Computed values

C3Si7 (Cm) / PBEsol / average DOS within approximately ±0.2 eV of the Fermi level: 0.157 states/eV per atom
Ba2CaSe2F2 (P-4m2) / GLLB-SC / conduction-band effective mass: 0.99 m_e
Ti2ZnO (Cmcm) / HSE06 / mean atomic volume: 12.5 Å³ per atom
hafnium oxide (P42/nmc), under +4.5% shear between [001] and [110] / HSE06 / calculated E_gap: 6.42 eV [measured: unstrained HfO2 (phase not stated): band gap 5.68 eV]
Mg2HfPb (P4/mmm) / PET-OMAD-S (machine-learned potential) / mean atomic volume: 21.5 Å³ per atom
Cu2MnSiS3Se (Cm), at 2.5 GPa / r2SCAN / mean atomic volume: 18.5 Å³ per atom
CoPd5Si3 (I-4m2) / HSE06 / average DOS within approximately ±0.2 eV of the Fermi level: 0.201 states/eV per atom
ordered Ga0.75Al0.25P0.625Sb0.375 (R3m) / r2SCAN / E_f: -0.34 eV atom⁻¹
RbTlSc2S4 (P-6m2) / SevenNet-0 (machine-learned potential) / E_f: -1.56 eV atom⁻¹
AgAlTe2 (Amm2) / OFR2 (remark: doubtful: it includes the strain energy of another functional's geometry) / energy difference ΔE with respect to the I-42d ordered configuration: 104.4 meV/atom
Sb2Se2Te (R-3m), +2% uniaxial strain along [11-20] / HSE06+D3 / calculated E_gap: 0.77 eV
C10H3Br2Cl2IN2 (P1), at 1 GPa / HISS (remark: doubtful) / conduction-band effective mass: 3.37 m_e